Calculated properties

Task: estimate the harmonic transition-state theory on RPBE//rev-vdW-DF2 result for the reaction Ru(C2H5)Cp(CO)2* + O* → Ru(CH3CH)Cp(CO)2* + OH* on Ru(0001) precovered with 5.0 O per nm² (1.59 nm² cell) (remark: may be too fast, as any rise to the separated fragments isn't counted).
Answer: log10 of the forward rate constant in site⁻¹ s⁻¹ at 200 °C and unit coverages 0.5 and log10 of the forward rate constant in site⁻¹ s⁻¹ at 300 °C and unit coverages 2.6

Task: estimate the harmonic transition-state theory on r2SCAN+rVV10//rev-vdW-DF2 result for the dissociation of adsorbed CHCHCO into adsorbed CHCHC and O on Ir(100) (remark: the same calculation in rev-vdW-DF2 missed its lab check on barriers).
Answer: lg(k_fwd/s⁻¹) at 200 °C 2.5, lg(k_fwd/s⁻¹) at 300 °C 4.2, lg(k_fwd/s⁻¹) at 400 °C 5.3 and base-10 logarithm of the per-site reverse rate constant in s⁻¹ at 300 °C and unit coverages 5.2

Task: estimate the harmonic transition-state theory on RPBE//rev-vdW-DF2 result for the reaction Rh(C2H4)2(acac)* → Rh(CH3C(O)CHC(CH2)O)(C2H4)2* + H* on Rh(111) precovered with 10.2 H per nm² (1.57 nm² cell, acac: acetylacetonate) (remark: may be too fast, as any rise to the separated fragments isn't counted; the reactant is unbound in this method, so this means little).
Answer: lg(k_fwd/s⁻¹) at 200 °C 8.0, lg(k_fwd/s⁻¹) at 300 °C 8.9 and lg(k_fwd/s⁻¹) at 400 °C 9.5